Computed values

Formula & System & Method & Remark & Mean adsorption energy per O atom (O taken from gaseous H2O minus H2, negative if exothermic) [eV] \\
\hline
a layer of atomic O on the TiN(100) surface & 5.6 O atoms/nm² & rev-vdW-DF2 & this method missed its lab check on pure metals; metastable, as a structure with a displaced host atom lies lower & -0.05 \\